Calculated properties

revPBE run on tetragonal Hf2ZrTiSe8 (space group P-42m) finished: formation energy = -0.96 eV per atom
DFT (PBEsol) run on cubic La2TiMnS6 (space group Fm-3m) finished: formation energy = -1.46 eV per atom